First-principles data

[DFT-PBEsol] dinickel orthosilicate spinel, copper atom occupying a nickel lattice site, 1 of 8 replaced: net μ_spin per cell = 15 μB, maximum local spin moment = 1.594 μB